Calculated properties

hybrid DFT (HSE06) gives Sc substituting for As (ScAs) in monoclinic diarsenic triselenide (P2₁/c) (occupying 4e with 3 Se neighbours at an average 2.42 Å) a distance between Sc and its nearest neighbor Se in the +2 charge state of 2.59 Å, a Sc dopant offset from the lattice site at q = +2 of 1.19 Å, a distance between Sc and its nearest neighbor Se in the 0 charge state of 2.55 Å, a Sc dopant offset from the lattice site at q = 0 of 0.50 Å, a distance between Sc and its nearest neighbor Se in the -1 charge state of 2.62 Å and a Sc dopant offset from the lattice site at q = -1 of 0.64 Å.